- Ru (#194), step edge parallel to [1̄21̄0] (vicinal tilt toward (0001)) between (101̄1) terraces, unreconstructed, terrace ending in a close pair of planes, one layer high, from the vicinal (30-34) surface with terraces 15.6 Å wide, lowest-energy edge termination in PBEsol, whose least coordinated atom is Ru with 7 neighbours: DFT-PBEsol (remark: such dipoles came out smaller than the few measured ones) step dipole moment per period (positive if it lowers the work function) 0.179 D
- Cu (#225), B-steps, running along a close-packed direction with triangular microfacets, on the (111) surface, unreconstructed, one layer high, from the vicinal (553) surface with terraces 9.5 Å wide: DFT-PBEsol (remark: such dipoles came out smaller than the few measured ones) step dipole moment per period (positive if it lowers the work function) 0.141 D
- Rh (#225), open step edge parallel to [112̄] between (111) terraces, unreconstructed, one layer high, from the vicinal (132) surface with terraces 5.3 Å wide: DFT-PBEsol (remark: such dipoles came out smaller than the few measured ones) step dipole moment per period (positive if it lowers the work function) 0.339 D